Computed values

We ran TASK on Al on In's site with added F near the interface of amorphous HfO2 on amorphous In2O3 (3.0 Å into the amorphous In2O3 from interface 1) (remark: one site in one model; a metastable level in HSE06; the glass itself may hold the carrier; involves a charge at which the stack's own anions bond to each other; the same calculation in HSE06 missed its lab check) and found that its transition level above valence band of amorphous In2O3 (+1/0) is 0.67 eV.